First-principles data

Compound, Symmetry, Functional, Remark, Undoped Seebeck coefficient at 600 K in the density-of-states scattering model [μV/K], Undoped Seebeck coefficient at 900 K in the density-of-states scattering model [μV/K]
silver zinc oxide Ag2ZnO4, I4_1/a, r²SCAN+SOC, "The undoped crystal's own electrons and holes change the coefficient by 10 μV/K or more up to 10¹⁹ per cm³ at 900 K, and the second set's often at heavier doping and lower temperature too. Those values, of which some even have their sign reversed, hang on the gap, and on giving electrons and holes the same relaxation time. r2SCAN usually makes a gap too narrow. HSE06 gives these bands a gap of 2.18 eV", -229, -189